Compound, Space group, Case, Theory, Remark, Result
Hf2SiO, "R-3m, No. 166", -, MACE-MPA-0 (machine-learned potential), doubtful: it relaxed to a cell whose proportions differ from the given one's by over 8%, c44 78.28 GPa; Poisson's ratio from the Hill-averaged bulk and shear moduli 0.388; aggregate compressional wave velocity V_P 4.043 km s⁻¹; aggregate shear-wave velocity V_S 1.727 km s⁻¹; Debye temperature from elastic constants 234.7 K
AlBN2, P3m1, -2.4% biaxial strain in the (0001) plane, MACE-MPA-0 (machine-learned potential), -, cell volume per atom 8 Å^3/atom
w-boron nitride, "P6_3mc, No. 186", "(0001) biaxial strain, ε_∥ = +2.4%, ε_⊥ = 0", revPBE+D3, -, E_strain 22.48 meV/atom; average of the two in-plane principal stresses (tension taken as positive) 24.11 GPa
antiperovskite Sc3BIn, -, -, DFT-r2SCAN, -, bulk modulus B_0 83 GPa
WMoSTe3, "P3m1, No. 156", -1% uniaxial strain parallel to [1-100], vdW-DF, -, "computed direct gap E_g,dir 0.629 eV"
iron platinum germanide FePtGe2, "P2_1, No. 4", -, DFT-r2SCAN, -, magnetic moment 0.0 μB per atom
Co4N, Pm-3m, on the lattice of Mn4N, SevenNet-l3i5 (machine-learned potential), -, G_VRH 45.00 GPa; VRH Young's modulus 125.5 GPa; c11 261.1 GPa; c12 165.2 GPa; c44 43.15 GPa
BaCaSn2O6, Amm2, on the lattice of BaCaTi2O6, DFT-PBEsol, -, lowest zone-center optical phonon frequency (negative if imaginary) -95.19 cm⁻¹; average ε_∞ 4.238; static refractive index n(0) averaged over directions 2.059
tantalum niobium carbide TaNbC2, "P3m1, No. 156", lattice parameters set to TaNbN2 values, DFT-PBE, -, "mean nearest-neighbour (NN) spacing 2.052 Å; ⟨d_NN⟩ (C site, 4-fold coordination) 2.065 Å"
magnesium cobalt nickel silicide MgCo4Ni2Si6, "Cmmm, No. 65", -, DFT-PBE, -, ΔH_f -0.5 eV atom⁻¹
Ta2CS, "R-3m, No. 166", -, DFT-PBEsol, -, cell volume per atom 13 Å^3/atom
magnesium mercury sulfide MgHg4S5, "I-4, No. 82", -1.5% uniaxial strain parallel to [110], DFT-PBEsol, -, E_strain 0.627 meV/atom; σ_uniaxial (tensile > 0) -0.512 GPa